DFT results

Within r2SCAN+rVV10, BiSb₂Te₃ (space group P3̄m1, trigonal) is found to have a real part of the dielectric constant at a wavelength of 633 nm of 6.8 and an imaginary permittivity ε″ at 633 nm of 60.

Pd5Ga2Sn (space group I4/mcm) was studied in r²SCAN, where its Drude plasma energy ħΩ_p equals 4.75 eV, its Fermi-surface rms average of vF equals 6.36 ×10⁵ m/s, its figure of merit ρ0λ equals 14.5 ×10⁻¹⁶ Ω m², its lowest free-carrier plasma energy equals 4.28 eV, its largest principal value of ωp equals 4.96 eV and its resistivity–mean free path product along the best axis equals 13.4 ×10⁻¹⁶ Ω m².